DFT results

When CaCdF₄ (I4₁/amd) is calculated with SevenNet-0 (machine-learned potential), the heat of formation is -3.03 eV/atom. We ran PET-OMAD-S (machine-learned potential) on BaCa₂Si₆ (R3̄) and found that its heat of formation is -0.40 eV/atom. We ran r²SCAN on Ag2Al2S3O (Pc) and found that its heat of formation is -1.21 eV/atom. When Cu₂CdGeSe₃Te (Cm) is calculated with vdW-DF (remark: doubtful: it includes the strain energy of another functional's geometry), the heat of formation is -0.20 eV/atom. We ran r²SCAN on MgZn₂Te₃ (Cmc2₁) and found that its heat of formation is -0.72 eV/atom. We ran r²SCAN+D3(BJ)-ATM+SOC on MgHfCu₂Ga₂ (P3̄m1) and found that its heat of formation is -0.34 eV/atom. We ran MS2 on Heusler MgNi₂Sb (remark: doubtful: it includes the strain energy of another functional's geometry) and found that its heat of formation is -0.22 eV/atom. We ran LDA on Hf₂TiCN₂ (I4/mmm) (remark: doubtful: it includes the strain energy of another functional's geometry) and found that its heat of formation is -1.80 eV/atom.